At the PBE+U level, RbFeZrF7 (space group Cmcm, #63) shows a net spin moment of 0.40 μB/atom. At the r2SCAN level, CdNdPd (space group P-62m, #189) shows a net spin moment of 1.23 μB/atom. According to PBE+U, RbMnV2O7 (space group P2/c, #13) has a net spin moment of 0.36 μB/atom. At the PW91 level, Sr2TiMoS6 (space group I4/m, #87) shows a net spin moment of 0.10 μB/atom. According to PBEsol, Fe2CoPd (space group P4/mmm, #123) has a net spin moment of 1.84 μB/atom. At the PBE level, SnVGe2 (space group Pmm2, #25) (constrained to the SnSiGe2 lattice) shows a net spin moment of 0.27 μB/atom. According to LDA+U, CuMoP2S6 (space group C2, #5) has a net spin moment of 0.30 μB/atom. According to LDA, tetragonal perovskite PbVO3 (magnetic ordering: ferromagnetic) has a net spin moment of 0.20 μB/atom. At the HSE06 level, EuPbTi2O6 (space group I-42m) (on the lattice of BaEuTi2O6) shows a net spin moment of 0.70 μB/atom. According to SCAN, Ni2CoAl (space group P3m1, #156) (under 2.5 GPa pressure) has a net spin moment of 0.52 μB/atom. At the PBE+U level, Ba4MnRe2O12 (space group R-3m, #166) shows a net spin moment of 0.26 μB/atom. According to PBEsol, PVO4 (space group Cmmm, #65) has a net spin moment of 0.00 μB/atom. At the r2SCAN level, ordered MnGa0.5Al0.5 (space group Pmmm, #47) (ferromagnetic (010) planes stacked antiferromagnetically) shows a net spin moment of 0.00 μB/atom. At the PBEsol level, L12 FeNi3 (space group Pm-3m, #221) (under uniaxial strain of +0.5% in the [111] direction) shows a net spin moment of 1.19 μB/atom. Experimentally, unstrained FeNi3 (Cu3Au type, Pm-3m) has a saturation moment per atom of 1.2 μB (0 K, ordered state). At the revPBE level, CoNi3W8 (space group Pm-3m, #221) shows a net spin moment of 0.20 μB/atom. At the PBE+U level, NaZnCoF6 (space group P42nm, #102) shows a net spin moment of 0.44 μB/atom.